{"compound": "Sc2ZrTaReOs3", "space_group": "Pmm2", "system": "(0 2 1) face", "method": "r²SCAN", "E_surf [J/m^2]": 2.82}
{"compound": "TiMoAl2", "space_group": "I4/mmm", "method": "r²SCAN", "ΔEf [eV/atom]": -0.36}
{"compound": "TiPd2CuIn2", "space_group": "P-3m1", "method": "HSE06", "magnetization M [μB per atom]": 0.00}
{"compound": "LaBiS", "space_group": "P4/nmm", "method": "RPBE", "CO adsorption energy (RPBE) [eV]": -0.30}
{"compound": "HgBe7Te8", "space_group": "P-42m", "method": "r²SCAN", "e33,max [C/m2]": 0.17, "piezoelectric charge coefficient d33 along the direction of its maximum [pC/N]": 2.0, "maximum piezoelectric voltage constant g33 [mV m/N]": 23.7, "largest shear component of the piezoelectric tensor dij [pC/N]": 3.8, "hydrostatic piezoelectric charge coefficient [pC/N]": 0.0, "maximum thickness-extensional electromechanical coupling k_t² [%]": 0.3}
{"compound": "Cs2UO4 (caesium uranate)", "space_group": "I4/mmm", "system": "(0 0 1) face", "method": "r²SCAN", "ionization energy [eV]": 3.34}
{"compound": "ThAl3", "space_group": "Pm-3m", "method": "r²SCAN", "magnetization M [μB per atom]": 0.00}
{"compound": "Be2GeO4", "space_group": "P-1", "system": "N on O's site", "method": "the study of a defect (r²SCAN, against HSE06's band edges)", "defect formation energy E_f (EF at midgap, most favorable chemical potentials) [eV]": 2.58}